First-principles data

Al7BN8 (#8), Ca substituting for Al, ordered alloy, Wyckoff position 4b, coordinated by 4 N at an average distance of 1.90 Å / r2SCAN (remark: this charge state isn't settled) / QTAIM charge of the Ca atom with the defect in the +2 charge state 1.43 e / QTAIM charge of the Ca atom with the defect in the -1 charge state 1.41 e
zinc-blende InSb (F-43m), Ca on In's site / r2SCAN+rVV10 / QTAIM charge of the Ca atom with the defect in the 0 charge state 1.40 e / QTAIM charge of the Ca atom with the defect in the -1 charge state 1.38 e
clean AlN(11-20) surface, neutral Ca atom on Al's site, in-plane supercell area of 1.07 nm² / r2SCAN+rVV10 (remark: includes a rearrangement of the surface; charges from the smooth valence density) / Bader charge of the Ca atom (in the top atomic layer) 1.53 e / Bader charge of the Ca atom (in the second atomic layer) 1.45 e / Bader charge of the Ca atom (in the third atomic layer) 1.42 e / Bader charge of the Ca atom (in the fourth atomic layer) 1.41 e
CaF2(111), top Ca atom (originally bonded to 7 F) carrying 1 C2H5 (the surface has 1 F fewer), 1.52 nm² cell / r2SCAN+rVV10 / atoms-in-molecules (AIM) Bader charge of Ca 1.68 e / total Bader charge on the ligands -0.77 e / outward relaxation of the Ca atom 0.01 Å / d_min(Ca–surface) 2.33 Å / residual coordination number of the Ca atom to the surface 6